First-principles data

1. CuMgO2 (Cmme): r2SCAN meta-GGA average QTAIM charge of Cu 1.10 e, average QTAIM charge of Mg 1.75 e, average QTAIM charge of O -1.43 e
2. rhombohedral ordered W0.25Mo0.75Fe2 (R3m): r2SCAN meta-GGA average QTAIM charge of W 0.18 e, average QTAIM charge of Mo 0.34 e, average QTAIM charge of Fe -0.15 e
3. orthorhombic Zr3Ti2Zn3 (Immm): r2SCAN meta-GGA average QTAIM charge of Zr 0.87 e, average QTAIM charge of Ti 0.52 e, average QTAIM charge of Zn -1.22 e
4. monoclinic Zr2Rh2Ge (C2/c): r2SCAN meta-GGA average QTAIM charge of Zr 1.60 e, average QTAIM charge of Rh -1.22 e, average QTAIM charge of Ge -0.76 e
5. orthorhombic YHfAg6 (Pmm2): r2SCAN meta-GGA average QTAIM charge of Y 1.73 e, average QTAIM charge of Hf 1.64 e, average QTAIM charge of Ag -0.56 e
6. orthorhombic K2InCl5·H2O (Pnma): r2SCAN meta-GGA average QTAIM charge of K 0.89 e, average QTAIM charge of In 1.80 e, average QTAIM charge of O -1.25 e, average QTAIM charge of H 0.63 e, average QTAIM charge of Cl -0.72 e
7. Cs2SiSeS2 (C2/m): r2SCAN+rVV10 average QTAIM charge of Cs 0.81 e, average QTAIM charge of Si 2.55 e, average QTAIM charge of Se -1.31 e, average QTAIM charge of S -1.44 e
8. orthorhombic Sc3AlN (Cmmm): r2SCAN meta-GGA average QTAIM charge of Sc 1.36 e, average QTAIM charge of Al -1.99 e, average QTAIM charge of N -2.07 e
9. monoclinic RuRh2Pt6 (C2/m): r2SCAN meta-GGA average QTAIM charge of Ru 0.54 e, average QTAIM charge of Rh 0.21 e, average QTAIM charge of Pt -0.16 e
10. monoclinic C4H2N3O4Rb (P21/c): r2SCAN+rVV10 average QTAIM charge of Rb 0.90 e, average QTAIM charge of C 1.12 e, average QTAIM charge of O -1.25 e, average QTAIM charge of N -0.53 e, average QTAIM charge of H 0.61 e
11. monoclinic Fr6Cl5 (C2/m): r2SCAN+rVV10 average QTAIM charge of Fr 0.78 e, average QTAIM charge of Cl -0.88 e
12. tetragonal BaZn12 (I4/mmm): r2SCAN meta-GGA average QTAIM charge of Ba 1.09 e, average QTAIM charge of Zn -0.09 e
13. rhombohedral Ba2Pd3Cu (R-3m): r2SCAN meta-GGA average QTAIM charge of Ba 1.12 e, average QTAIM charge of Pd -0.68 e, average QTAIM charge of Cu -0.18 e
14. tetragonal HfRhAu (I4mm): r2SCAN meta-GGA average QTAIM charge of Hf 1.80 e, average QTAIM charge of Rh -0.87 e, average QTAIM charge of Au -0.93 e
15. Fe2NbSn (Fm-3m): r2SCAN meta-GGA average QTAIM charge of Fe -0.32 e, average QTAIM charge of Nb 0.82 e, average QTAIM charge of Sn -0.18 e
16. tetragonal TiPtCu (I4mm): r2SCAN meta-GGA average QTAIM charge of Ti 1.57 e, average QTAIM charge of Pt -1.34 e, average QTAIM charge of Cu -0.23 e